DFT results

zinc metasilicate (Ibam) (+1% uniaxial deformation along [001]) was studied in DFT (PBEsol), where its static dielectric constant equals 6.

Within DFT (PBEsol), a freestanding sheet of CoCrS₂Br₂ (uniaxial ε = +2% along the shortest lattice translation) is found to have a largest on-site spin moment of 2.826 μ_B, an E_strain of 2.992 meV/atom and a 2D uniaxial stress σ (positive in tension) of 1.920 N/m.